Compound; Space group; System; Functional; Remark; Result
HfCo2Cu; P4/mmm; on the lattice of HfRh2Cu; r2SCAN+SOC; -; "density of electronic states g(E) within roughly 0.2 eV on either side of the Fermi level 0.487 states/eV per atom; highest spin magnetic moment among all atomic sites 0.889 μB; largest orbital moment magnitude on any atom 0.041 μB"
InSH; P-6m2; on the lattice of ScSH; WC; -; "density of electronic states g(E) within roughly 0.2 eV on either side of the Fermi level 0.290 states/eV per atom; average Fermi velocity 5.697 10⁵ m/s"
SrMgAgSi2; I-4m2; -; DFT-LDA; -; density of electronic states g(E) within roughly 0.2 eV on either side of the Fermi level 0.219 states/eV per atom
Mo2Ag2Cu; I4mm; +1.6% uniaxial strain along [001]; r2SCAN meta-GGA; -; "density of electronic states g(E) within roughly 0.2 eV on either side of the Fermi level 0.674 states/eV per atom; strain energy 1.321 meV per atom; uniaxial tensile stress (negative in compression) 1.816 GPa"
TiIrAgAl6; P4mm; on the lattice of TiIrCuAl6; MS-PBEl; -; density of electronic states g(E) within roughly 0.2 eV on either side of the Fermi level 0.377 states/eV per atom
PdCuGa4; P4/mmm; -; rev-vdW-DF2; -; density of electronic states g(E) within roughly 0.2 eV on either side of the Fermi level 0.314 states/eV per atom
Pt7Ni2; P-31m; -; PBEsol+SOC; -; "density of electronic states g(E) within roughly 0.2 eV on either side of the Fermi level 1.653 states/eV per atom; highest spin magnetic moment among all atomic sites 0.765 μB; largest orbital moment magnitude on any atom 0.123 μB"
ZrMoNi2Ge4; P4mm; -; HSE06 hybrid DFT; -; "density of electronic states g(E) within roughly 0.2 eV on either side of the Fermi level 0.285 states/eV per atom; spin polarization near the Fermi level -14.55 %; highest spin magnetic moment among all atomic sites 0.562 μB"
RuCu; P4/mmm; -; DFT-LDA; -; "density of electronic states g(E) within roughly 0.2 eV on either side of the Fermi level 1.277 states/eV per atom; average Fermi velocity 4.020 10⁵ m/s"
InAu2Sb; Pm; -; HSE06 hybrid DFT; doubtful: it relaxed to a cell whose proportions differ from the given one's by over 8%; "density of electronic states g(E) within roughly 0.2 eV on either side of the Fermi level 0.324 states/eV per atom; average Fermi velocity 10.24 10⁵ m/s"
Ti4RhCu; Cmmm; -; GGA-PBEsol; -; "density of electronic states g(E) within roughly 0.2 eV on either side of the Fermi level 0.528 states/eV per atom; Hill shear modulus 69.16 GPa; Hill-averaged Young's modulus 180.9 GPa; ν_VRH 0.308; polycrystalline longitudinal elastic wave velocity vl 6.117 km/s; shear sound speed (polycrystalline) 3.222 km/s"
Sc3RuAg2; P4/mmm; +2% uniaxial strain along [001]; HSE06 hybrid DFT; -; "density of electronic states g(E) within roughly 0.2 eV on either side of the Fermi level 0.521 states/eV per atom; strain energy 2.218 meV per atom; uniaxial tensile stress (negative in compression) 1.987 GPa"
MnIrCoGe; F-43m; at 12 GPa; r2SCAN meta-GGA; -; "density of electronic states g(E) within roughly 0.2 eV on either side of the Fermi level 0.232 states/eV per atom; average Fermi velocity 6.544 10⁵ m/s; spin polarization near the Fermi level 92.29 %; highest spin magnetic moment among all atomic sites 3.472 μB"
PdNi2Al; P4/mmm; -; HSE12; doubtful: the cell isn't fully relaxed; "density of electronic states g(E) within roughly 0.2 eV on either side of the Fermi level 0.312 states/eV per atom; spin polarization near the Fermi level -42.43 %; highest spin magnetic moment among all atomic sites 0.648 μB"
Nb2Pd; Fmmm; -1% biaxial strain in the (100) plane; DFT-LDA; -; "density of electronic states g(E) within roughly 0.2 eV on either side of the Fermi level 0.670 states/eV per atom; average Fermi velocity 5.204 10⁵ m/s; strain energy 1.676 meV per atom; mean in-plane normal stress in the tension-positive convention -1.555 GPa"
Hg5Se3Te2; C2/m; -; r2SCAN meta-GGA; -; density of electronic states g(E) within roughly 0.2 eV on either side of the Fermi level 0.398 states/eV per atom